Calculations on Cu3 P1 (P63cm) with DFT (PBEsol) yield a formation enthalpy of -0.1 eV per atom. In experiments on it, the formation enthalpy is -152.3 kJ/mol (298 K).